| Compound | Symmetry | Theory | Energy of formation [eV/atom] |
|---|---|---|---|
| Y3AlSe2 | Immm | PET-MAD-S 1.6 (machine-learned potential) | -1.53 |